{"formula": "H2S adsorbed on diamond(100)-(2×1), with one H on each dimer atom", "case": "coverage 0.99 per nm², intact", "xc": "RPA+rSE@PBEsol//r²SCAN+rVV10", "remark": "not checked against measurements", "electronic adsorption energy ΔE_ads, exothermic negative [eV]": -0.15}
{"formula": "2,2,6,6-tetramethyl-3,5-heptanedione (enol) adsorbed on TiN(111), with a full layer of NH in the places of the next N", "case": "coverage 0.68 per nm², intact", "xc": "r²SCAN+rVV10", "remark": "an idealized termination", "shortest hydrogen bond donated by surface N-H groups, H···O distance [Å]": 2.28}
{"formula": "Mo(110) slab with a p(2×1) array of O adatoms in threefold-coordinated hollows (½ monolayer)", "case": "surface Mo atom (bonded to 2 O and 10 Mo, and to C of the adsorbate; 1.1 Å below the adsorbate-free surface's top heavy atom) beside intact adsorbed (benzene)(1,3-cyclohexadiene)ruthenium, surface coverage 0.89 nm⁻²", "xc": "r²SCAN on r²SCAN+rVV10 geometries", "remark": "partly dissociated, with a bond stretched by over 18%; at best metastable, as a reacted form is lower", "ground-state Bader charge of Mo [e]": 0.68, "net Bader charge of the core-ionized molybdenum atom, core-hole charge included [e]": 0.22}
{"formula": "reactant complex of the gas-phase ligand exchange Al(CH3CH(CH3)O)(CH3)2 + AlH3 → AlH(CH3CH(CH3)O)(CH3) + AlH2(CH3)", "case": "singlet state", "xc": "PW6B95-D3(BJ)//ωB97X-D3(BJ)", "remark": "not checked against measurements", "enthalpy change from the free reactants at 298 K [kJ/mol]": -194.8}
{"formula": "silicon (001) (clean, 2x1 reconstruction)", "case": "band of the Ge-B stretch of BH2 bonded to two Ge (mixed with the skeletal bend at Ge bonded to B, Ge and two Si; the lower in wavenumber of 2 such; one mode per cell) at the reacting site after the step BH3(g) → BH2* + H* (at the two atoms of one dimer (bare Ge and bare Ge)), computational cell 2.4 nm² in area", "xc": "DFT (PBEsol)", "remark": "not checked against measurements; the product may have lower forms", "infrared intensity per cell for polarization perpendicular to the surface [km/mol]": 0.0}
{"formula": "wurtzite AlN alloyed with Mg and Si at 16.7% and 16.7% of the cation sites, respectively", "case": "(0001) epitaxial film, +2% biaxial strain, alloy modeled by one Al32Mg8Si8N48 SQS", "xc": "r²SCAN+rVV10", "remark": "this method missed its lab check", "high-frequency dielectric constant perpendicular to the c axis": 4.30, "ε∞,∥": 4.44}
{"formula": "loss of one H atom from adsorbed CH3CHCH2 to the surface, forming CH2CHCH2* and H*, on Si-terminated NiSi2(111)", "xc": "r²SCAN+rVV10//rev-vdW-DF2", "remark": "the same calculation in rev-vdW-DF2 missed its lab check", "reaction barrier measured from the adsorbed reactant [eV]": 0.85, "apparent activation energy relative to the gas-phase reactant [eV]": -0.38}
{"formula": "Al adatom on Li-terminated L12 Al3Li(100)", "case": "lowest-energy surface reconstruction found within the (1×1) cell", "xc": "DFT (r2SCAN)", "remark": "not checked against measurements; its lowest form is Al on Li's site plus Li adatom; may not be converged with the cell's size; this form of the face wouldn't be stable in equilibrium", "ν* (Vineyard) [THz]": 280, "modulus of the imaginary vibrational frequency at the saddle point [THz]": 2.2}